HSE run on near-interface O vacancy in a-SiO2/β-Ga2O3(-201), 3.8 Å into the β-Ga2O3 from interface 2, at a site bonded to 3 Ga (remark: one site in one model; shallow levels aren't counted) finished: thermodynamically stable charge state with Fermi level at the valence band edge of β-Ga2O3 = 2 e, favoured charge state q at E_F = E_CBM of β-Ga2O3 = 0.00 e
r2SCAN+rVV10 run on non-crystalline SrTiO3, reaction Ti-O + HCl → Ti-Cl + H-O of one molecule with one Ti-O bond, at one 1.83 Å bond picked as typical, with the attacked Ti bonded to 5 O, and the leaving O to 2 Ti and 2 Sr at angles of 90°, 94° and 129° to the bond, in the product (remark: a learned potential made the glass; other bonds change too; the molecule falls apart with no barrier; the attacked bond doesn't fully break) finished: atoms-in-molecules (AIM) charge on the Ti undergoing attack = 2.22 e, QTAIM charge of the leaving O atom = -1.39 e, net atomic charge of the molecule's Cl from Bader analysis = -0.75 e, net Bader charge on the transferring H = 0.63 e
r²SCAN run on amorphous oxide of Ga and Zn in the atomic ratio 1:2, Zn atom (with a share of the trapped electrons; neighbours O at 1.98, 2.10 and 2.16 Å; nearest metal Zn at 2.37 Å; 3.68 Å from the defect) at interstitial H (charge -1; as a hydroxyl; nearest metals Ga at 2.3 Å, Zn at 2.4 Å, Ga at 2.6 Å, Ga at 2.7 Å and Zn at 2.8 Å) (remark: not checked against measurements; a learned potential made the glass; it may ionize in a larger cell; metals trap two of the electrons, and in HSE06 such forms are almost never as stable as charge +1; without the cell's charged background, about 0.2 eV higher per unit of positive charge; with the core hole its sign may differ) finished: initial-state Zn 1s binding energy relative to the average for zinc in the defect-free film = 0.16 eV, initial-state Zn 1s core-level shift (CLS) from the same atom's binding energy in the pristine structure = -0.27 eV
HSE run on vacancy of Sn beside an adatom of H in free-standing monolayer 1T-SnS2 (remark: such values missed their lab check) finished: (+/0) charge transition level above the VBM = 1.76 eV, (+/0) charge transition level below the CBM = 0.76 eV, ε(+1/0) vs. vacuum = -5.68 eV, (0/−) charge transition level above the VBM = 1.81 eV, (0/−) charge transition level below the CBM = 0.71 eV, ε(0/-1) vs. vacuum = -5.63 eV